Computed values

Crystal & Space group & Functional & Remark & Result \\
\hline
RbLi2RuCl8 & P-1 & HSE06 & - & calculated least direct gap 0.91 eV \\
Rb2Cu2PaSe4 & C2/m & HSE06 & - & calculated least direct gap 1.68 eV \\
MgHg2Cd2Se5 & I-4m2 & GW (G0W0 from r²SCAN) & - & calculated least direct gap 1.07 eV; quasiparticle weight at valence top 0.73; quasiparticle weight at conduction bottom 0.77; calculated band gap with spin-orbit coupling 0.98 eV; calculated least direct gap with spin-orbit coupling 0.98 eV \\
KCaErCl6 & P-31c & HSE06 & 4f levels left out & calculated least direct gap 6.97 eV \\
C4H6O7Sr & P2_1 & HSE06 & - & calculated least direct gap 6.56 eV; calculated band gap with spin-orbit coupling 6.52 eV \\
Ba2MgBiAs & Cmc2_1 & HSE06 & - & calculated least direct gap 0.78 eV; calculated band gap with spin-orbit coupling 0.53 eV; calculated least direct gap with spin-orbit coupling 0.55 eV \\
C14H18N4O4S2 & P-1 & HSE06 & - & calculated least direct gap 3.28 eV; calculated band gap with spin-orbit coupling 3.21 eV \\
Rb2PtBr3Cl & Amm2 & HSE06 & - & calculated least direct gap 2.98 eV; calculated band gap with spin-orbit coupling 2.75 eV; calculated least direct gap with spin-orbit coupling 2.75 eV \\
LiIrPbH6 & F-43m & HSE06 & - & calculated least direct gap 2.80 eV; calculated band gap with spin-orbit coupling 2.76 eV; calculated least direct gap with spin-orbit coupling 2.76 eV \\
CmHO & F-43m & HSE06 & - & calculated least direct gap 4.02 eV; calculated band gap with spin-orbit coupling 3.38 eV \\
Ba2ScNpS6 & P2_1/c & HSE06 & - & calculated least direct gap 1.60 eV \\
MgCr2Se4 & Fd-3m & HSE06 & - & calculated least direct gap 2.11 eV \\
CoFe2V3(PO4)6 & P1 & HSE06 & - & calculated least direct gap 1.31 eV \\
CdNiPuO6 & C2/c & HSE06 & - & calculated least direct gap 2.49 eV \\
C41H35FeNP2 & P1 & r²SCAN+rVV10 & - & calculated least direct gap 2.42 eV \\
Li2PmCoH8 & P-3m1 & HSE06 & 4f levels left out & calculated least direct gap 2.78 eV \\